Calculated properties

| Compound | System | Theory | Remark | Result |
|---|---|---|---|---|
| an O vacancy with added N near the interface of amorphous SiO2 on amorphous InGaZnO4 | 2.2 Å into the amorphous InGaZnO4 from interface 1 | HSE06 | one site in one model; shallow levels aren't counted; a nearby site is lower; a lower state of another sort isn't counted; includes a wider rearrangement of the stack | q(E_F = E_VBM), a-InGaZnO4 4 e; stable charge q with the Fermi energy at the amorphous InGaZnO4 conduction-band edge -1 e |
| OH-terminated amorphous InGaZnO4 (6.9 OH nm⁻²) | surface Zn atom (bonded to 4 O; 1.0 Å below the adsorbate-free surface's top heavy atom; one of 2 alike) beside intact adsorbed SiF4, at a coverage of 0.86/nm² | r2SCAN ΔSCF on r2SCAN+rVV10 geometries | its lab check passed, but had no case like this; one small patch, and a learned potential made the glass; the surface is metastable, as it has a lower form; a bond of the surface opens | XPS chemical shift of Zn 2p3/2 from the substrate component 0.48 eV; initial-state contribution to the Zn 2p3/2 core-level shift relative to the substrate peak 0.01 eV; ΔBE_final(Zn 2p3/2) vs. substrate peak 0.47 eV |
| SiCl3N(CH3)2(ads) on Si-terminated TiSi2(111), C54 phase | - | rev-vdW-DF2 | - | change in zero-point energy upon adsorption 0.02 eV; net adsorbate charge (Bader partitioning of the electron density) -0.01 e; work function change upon adsorption at one adsorbate per 1.36 nm² -0.32 eV; highest harmonic vibrational frequency of the adsorbate 3028 cm^-1 |
| sapphire (Al2O3) | P atom occupying an Al lattice site (P_Al), charge +1, spin 1/2, about C3 symmetry, nucleus: P with 3 O at 1.64 Å, part of the defect and with the most spin | HSE06 | this charge is never the stable one; the isotropic part lacks core polarization | smallest-magnitude principal value of the ³¹P hyperfine tensor 5846 MHz; ³¹P principal hyperfine coupling constant (intermediate in magnitude) 5846 MHz; ³¹P principal hyperfine coupling constant (largest in magnitude) 6282 MHz |